DFT results

Compound	System	Method	Remark	Biaxial strain of the α-In2Se3 layer [%]	Magnitude of the electrostatic potential step across a lone α-In2Se3 layer on this lattice [V]	Biaxial strain of the GaSe-type AlTe layer [%]
monolayer GaSe-type AlTe on a polar monolayer of α-In2Se3	1×1 on 1×1 cells, the polar layer strained to fit	r2SCAN+rVV10	not checked against measurements	1.23	1.339	0.00